Simulation summary

Na2FeC5N6H4O3 (Pnnm, no. 58), -3% (001) biaxial strain, out-of-plane dimension fixed / LDA (remark: doubtful) / hole mass (harmonic mean over directions) 4.704 m_e
Al2CuAgS4 (I-42m, no. 121), at 15 GPa / PBEsol / volume 17 Å³ per atom